DFT results

With BEEF-vdW, we obtain for a monoclinic hafnium zirconium nitride HfZr₅N₅(100) slab (No. 12) (t_film = 14.5 Å) a density of states within about 0.2 eV of the Fermi level of 0.474 states/eV per atom.

With r2SCAN-L, we obtain for the (010) surface of Ag2GaS3 (Cc) (12.0 Å film) a density of states within about 0.2 eV of the Fermi level of 0.708 states/eV per atom.

With r2SCAN meta-GGA, we obtain for the (010) surface of Sc6Se5S (C2/m) (17.1 Å film) a density of states within about 0.2 eV of the Fermi level of 0.274 states/eV per atom.

Calculations on the (11-20) surface of PdAu3In3Sn3 (P3m1) (8.9 Å film) with r2SCAN meta-GGA (remark: doubtful) yield a density of states within about 0.2 eV of the Fermi level of 0.453 states/eV per atom.

With DFT (PBEsol), we obtain for the (110) surface of tetragonal TiTaWAl intermetallic (No. 99) (t_film = 4.6 Å) a density of states within about 0.2 eV of the Fermi level of 1.213 states/eV per atom.

Calculations on an orthorhombic titanium tungsten nitride TiW₃N₄(100) slab (No. 44) (t_film = 4.3 Å) with DFT (PBEsol) yield a density of states within about 0.2 eV of the Fermi level of 0.851 states/eV per atom.

Calculations on tetragonal WMoCr intermetallic (No. 129) with HSE12s+SOC yield a density of states within about 0.2 eV of the Fermi level of 0.323 states/eV per atom.

Calculations on a tetragonal molybdenum tin oxide MoSn₂O₆(001) slab (No. 136) (t_film = 14.6 Å) with r2SCAN meta-GGA yield a density of states within about 0.2 eV of the Fermi level of 0.114 states/eV per atom, a spin polarisation near the Fermi level of 41.36 % and a largest spin moment on one atom of 1.177 μB.

Calculations on rhombohedral Co₂PdNi₂ intermetallic (No. 166) with DFT (PBEsol) yield a density of states within about 0.2 eV of the Fermi level of 1.198 states/eV per atom, a spin polarisation near the Fermi level of -70.58 %, a shear modulus (Hill average) of 101.1 GPa, a Young's modulus (Hill average) of 263.8 GPa, an elastic constant C11 of 392.7 GPa and an elastic constant C12 of 154.7 GPa.

Calculations on tetragonal YSc₂Pd₃ intermetallic (No. 123) with r2SCAN+D3(BJ) yield a density of states within about 0.2 eV of the Fermi level of 0.585 states/eV per atom.

Calculations on the (110) surface of ZrTi2Fe3 (P4/mmm) (8.4 Å film) with r2SCAN meta-GGA (remark: doubtful) yield a density of states within about 0.2 eV of the Fermi level of 0.765 states/eV per atom, a spin polarisation near the Fermi level of -31.45 % and a largest spin moment on one atom of 2.489 μB.

With DFT (PBEsol), we obtain for the (11-20) surface of SrLaPd2As2 (P-3m1) (8.6 Å film) a density of states within about 0.2 eV of the Fermi level of 0.811 states/eV per atom.